Simulation summary

## trigonal Al8 Hf1 Sc3 (P3m1), neutral carbon in an interstitial position (Cᵢ), 36-atom cell, from the pure elements
r2SCAN results
defect formation energy: 1.49 eV

## orthorhombic ordered Ga₀.₆Al₀.₄P (Imm2)
mBEEF results
remark: doubtful: it includes the strain energy of another functional's geometry
ΔH_f: -0.58 eV/atom